First-principles data

[DD-r²SCAN] 4H-silicon carbide, vanadium on the Si site complexed with Ga on the Si site, on the hexagonal site of Si and the quasi-cubic site of Si, net spin 1 μB at charge -1 and 2 μB at charge -2 (remark: the pair isn't bound at some charges; such values missed their lab check): emission linewidth at 0 K for hole capture by the -2 charge state = 0.43 eV